First-principles data

[r²SCAN] Ba3AlN3 (P63/m): linear pressure coefficient of Eg = 35.9 meV/GPa, theoretical dE_g/d ln V = -0.97 eV, bulk modulus under hydrostatic loading = 27.1 GPa
[r²SCAN] BaTiGe2O7 (C2): linear pressure coefficient of Eg = 33.8 meV/GPa, theoretical dE_g/d ln V = -3.33 eV, bulk modulus under hydrostatic loading = 98.5 GPa
[r²SCAN] Ca2VN3 (Cmc21): linear pressure coefficient of Eg = 20.0 meV/GPa, theoretical dE_g/d ln V = -2.14 eV, theoretical slope of the minimum direct gap vs. ln(V/V0) = -1.75 eV, bulk modulus under hydrostatic loading = 107 GPa
[r2SCAN+U] triclinic Cr2Ti4O11 (P-1): linear pressure coefficient of Eg = -10.3 meV/GPa, theoretical dE_g/d ln V = 2.03 eV, theoretical slope of the minimum direct gap vs. ln(V/V0) = 1.52 eV, logarithmic derivative of the magnetic moment with respect to volume = 0.21, bulk modulus under hydrostatic loading = 198 GPa
[r²SCAN] Ca5Al2Si2N8 (Pbcn): linear pressure coefficient of Eg = 6.6 meV/GPa, theoretical dE_g/d ln V = -0.91 eV, theoretical slope of the minimum direct gap vs. ln(V/V0) = -0.91 eV, bulk modulus under hydrostatic loading = 137 GPa
[r2SCAN+U] orthorhombic Fe2WO6 (Pnnm): linear pressure coefficient of Eg = -9.1 meV/GPa, theoretical dE_g/d ln V = 1.14 eV, theoretical slope of the minimum direct gap vs. ln(V/V0) = 1.14 eV, logarithmic derivative of the magnetic moment with respect to volume = 0.11, bulk modulus under hydrostatic loading = 125 GPa
[r²SCAN] orthorhombic KSi2N3 (Cmc21): linear pressure coefficient of Eg = 3.8 meV/GPa, theoretical dE_g/d ln V = -0.76 eV, bulk modulus under hydrostatic loading = 199 GPa
[r2SCAN+rVV10] hexagonal KZnSb (P63/mmc): linear pressure coefficient of Eg = 131 meV/GPa, theoretical dE_g/d ln V = -3.36 eV, theoretical slope of the minimum direct gap vs. ln(V/V0) = -3.36 eV, bulk modulus under hydrostatic loading = 25.6 GPa
[r2SCAN+rVV10] monoclinic SiS2 (silicon disulfide) (P21/c): linear pressure coefficient of Eg = -208 meV/GPa, theoretical dE_g/d ln V = 3.51 eV, theoretical slope of the minimum direct gap vs. ln(V/V0) = 4.01 eV, bulk modulus under hydrostatic loading = 16.9 GPa
[r²SCAN] cubic HfIrCuSn (F-43m): linear pressure coefficient of Eg = 5.5 meV/GPa, theoretical dE_g/d ln V = -1.00 eV, theoretical slope of the minimum direct gap vs. ln(V/V0) = -2.71 eV, bulk modulus under hydrostatic loading = 181 GPa
[r2SCAN+U] tetragonal Ba2ZrVO6 (I4/mmm): linear pressure coefficient of Eg = -18.0 meV/GPa, theoretical dE_g/d ln V = 2.97 eV, theoretical slope of the minimum direct gap vs. ln(V/V0) = 2.97 eV, logarithmic derivative of the magnetic moment with respect to volume = 0.65, bulk modulus under hydrostatic loading = 166 GPa
[r²SCAN] tetragonal Ba3Ti2O7 (I4/mmm): linear pressure coefficient of Eg = 15.4 meV/GPa, theoretical dE_g/d ln V = -1.99 eV, theoretical slope of the minimum direct gap vs. ln(V/V0) = -1.03 eV, bulk modulus under hydrostatic loading = 129 GPa
[r²SCAN] triclinic Ag2ZrSe3 (P1): linear pressure coefficient of Eg = -35.5 meV/GPa, theoretical dE_g/d ln V = 1.60 eV, bulk modulus under hydrostatic loading = 45.1 GPa
[r2SCAN+rVV10] cubic Y2MnSe4 (Fd-3m): linear pressure coefficient of Eg = -40.5 meV/GPa, theoretical dE_g/d ln V = 2.42 eV, theoretical slope of the minimum direct gap vs. ln(V/V0) = 2.42 eV, logarithmic derivative of the magnetic moment with respect to volume = 0.07, bulk modulus under hydrostatic loading = 59.8 GPa
[r²SCAN] monoclinic Nd(HF)(BF4)2F (P21/m) (remark: 4f levels left out): linear pressure coefficient of Eg = 108 meV/GPa, theoretical dE_g/d ln V = -4.74 eV, theoretical slope of the minimum direct gap vs. ln(V/V0) = -4.74 eV, bulk modulus under hydrostatic loading = 43.9 GPa
[r2SCAN+rVV10] BaAg2TiSe3S (P1): linear pressure coefficient of Eg = -43.5 meV/GPa, theoretical dE_g/d ln V = 1.71 eV, theoretical slope of the minimum direct gap vs. ln(V/V0) = 1.44 eV, bulk modulus under hydrostatic loading = 39.4 GPa